Calculated properties

Calculations on copper gallium aluminum selenide (Cu$_{2}$GaAlSe$_{4}$) in I$\bar{4}$, tetragonal (strained +1.8% in shear between [110] and [001]) with HSE06 yield a calculated band-gap energy of 1.77 eV. In the lab, unstrained CuAl0.5Ga0.5Se2 (alloy) shows a band gap of 2.21 eV (single crystal, 10 K, from A exciton series, wavelength-modulated reflectivity).
Calculations on the Ba-Au-In-Ga compound BaAuInGa$_{2}$ in Imm2, orthorhombic with HSE06 yield a calculated band-gap energy of 0.00 eV.